First-principles data

crystal & case & functional & remark & barrier to permeation (highest point of the easiest path through the glass, relative to the free gas) [eV] & barrier to diffusion (highest point of the easiest path through the glass, relative to the lowest site) [eV] \\
\hline
amorphous SiO2 of ordinary density, built by bond switching & one CO2 molecule, at one cell's bottleneck, in a ring of 7 Si and 7 O atoms, centred 2.04 Å from the nearest atom of the undisturbed glass, closest contact C to O 2.38 Å & r2SCAN on r2SCAN+rVV10 geometries & not checked against measurements; the glass is a bond-switching model & 1.26 & 1.41 \\